Calculated properties

crystal; space group; system; method; remark; result
a-In-Ga-O (cation ratio In:Ga = 1:5); -; O atom (neighbours Ga at 1.84 Å (which has 4 O), Ga at 1.85 Å (5 O), In at 2.24 Å (5 O)), defect-free, quenched sample 3, 1 eV broadening, energy scale calibrated to ZnO's measured peak; LAK with a full core hole on r2SCAN geometries; "such values missed their lab check; a learned potential made the glass"; location of the 5th of 5 maxima in the O K-edge absorption cross-section 544.6 eV
alpha-aluminium oxide; R-3c; substitutional Cr on the Al site (Cr_{Al}), charge -2, spin 5/2, about C3 symmetry, nucleus: O with 4 Al at 1.84 to 1.99 Å, 3.14 Å from the atom with the most spin, mean of 3 alike; DFT-HSE06; -; "¹⁷O HFC principal value Aii (lowest in magnitude) -0.74 MHz; ¹⁷O principal hyperfine coupling constant (middle by magnitude) -0.80 MHz; principal component of A(¹⁷O) with the largest absolute value -2.08 MHz; A_iso^core(¹⁷O) 0.10 MHz"
pre-reaction complex of the gas-phase ligand exchange Pt(CH3)2F4 + Al(CH3)3 → Pt(CH3)3F3 + Al(CH3)2F; -; singlet; PW6B95-D3(BJ)//ωB97X-D3(BJ); not checked against measurements; ΔH_298 with respect to the isolated reactants -79.2 kJ/mol
bare (100) face of MgO; -; "Cl atom (in Cl3Si; bonded to Si, and to Mg of the surface; Cl-Si 2.07 Å, Cl-surface Mg 2.68 Å) of the adsorbed product of the step Si2Cl6 → SiCl3* + SiCl3* (SiCl3 = trichlorosilyl), coverage 0.71 per nm²"; r2SCAN on r2SCAN+rVV10 geometries; the product may have lower forms; "Cl Bader charge (ground state) -0.77 e; atoms-in-molecules (AIM) charge on Cl with the core vacancy present and its charge counted -0.01 e; core-hole-induced increase in the adsorbate's Bader electron count (overestimates CT) 0.13"
HfO2:(Y,F) in the polar Pca2₁ phase, 3.12% cation-site Y and 1.56% anion-site F; -; stress-free, one quasi-random Hf31YO63F cell, single domain, axis 1 the long one and 3 along the polarization as counted from fluorite; r2SCAN+rVV10; not checked against measurements; "d33 -2.1 pm/V; d31 -2.5 pm/V; d32 -1.8 pm/V; d15 -2.4 pm/V; d24 6.5 pm/V; thin-film piezoelectric coefficient d33,f along c, substrate-clamped -3.44 pm/V"
initially bare Si(111), with adatoms and rest atoms (2×2), after adsorbing 11.7 I per nm²; -; reaction I(g) → I(surface), 1.53 nm² cell; rev-vdW-DF2//r2SCAN+rVV10; "r2SCAN+rVV10 missed its lab check on metals; a rebuilt layer, which a real surface needn't reach"; cumulative average reaction energy up to this coverage, starting from zero -2.19 eV
β-Si3N4; P63/m; Si on N's site next to Ti on Si's site, charge +2, spin 3/2, on the N site with 3 Si at a mean 1.74 Å, about Cs symmetry, nucleus: Si with 4 N at 1.73 to 1.74 Å, 4.85 Å from the atom with the most spin, mean of 2 alike; DD-PBE0 on HSE06 geometries; the ground state is unsure; ∫(ρ↑ − ρ↓) dV over the atom's Voronoi cell 0.008 electrons
Sb in place of Si at the Pnma-NiSi(010)/TaN(0001) coincidence interface, the latter Ta-terminated and WC-type; -; substituting for Si 2.9 Å from the interface plane, one solute atom per 1.42 nm², matched at 5:19 surface cells, rotated by 7.4°, TaN strained by 3.5% and -3%; DFT-r2SCAN; "not checked against measurements; an idealized interface, with no sites tried inside the TaN"; energy change on moving the solute from a substitutional site in bulk NiSi to the segregation site -0.26 eV
4H-SiC; P63mc; B on Si's site next to Cl on C's site, 4H polytype, charge +1, spin 1/2, on the hexagonal site of C and the quasi-cubic site of Si, about C1 symmetry, nucleus: Cl with 3 Si at 2.20 to 2.48 Å and 1 B at 2.36 Å, part of the defect, 2.48 Å from the atom with the most spin; r2SCAN on HSE06 geometries; "the isotropic part lacks core polarization; in a test radical the isotropic part was over 25% off the all-electron value"; "isotropic part of the ³⁵Cl hyperfine interaction 57.0 MHz; axial part b of the chlorine-35 hyperfine interaction (where A∥ = a + 2b) 1.59 MHz"
monoclinic zirconium oxide; -; interstitial Zr (Zr_{i}), net spin 0 μB at charge +4 and 1 μB at charge +3; DFT-r2SCAN; "from an extrapolated curve; such barriers missed their lab check, and real ones can be far lower"; classical barrier for electron capture at charge state +4 (configuration-coordinate diagram) 0.52 eV
(-111) face of monoclinic-phase HfO2 hydroxylated to 2.3 terminal and 2.3 bridging OH nm⁻² with 2.3 coadsorbed H2O nm⁻²; -; "surface Hf atom (bonded to 6 O, and to N of the adsorbate; 1.8 Å below the adsorbate-free surface's top heavy atom) beside the adsorbed product of the step O-H* + Ta(NMe2)5 → O-Ta(NMe2)4* + HNMe2, coverage 0.76 per nm²"; r2SCAN+rVV10; the product may have lower forms; "shortest Hf–O bond length 2.01 Å; d_max(Hf–O) 2.49 Å; Hf–N bond length to the adsorbate 2.36 Å"
single Zn atom adsorbed on Ir(111); -; unreacted with the surface; DFT-PBEsol; the same calculation in r2SCAN+rVV10 missed its lab check; Eb = E_slab + E_atom − E_slab+atom 1.94 eV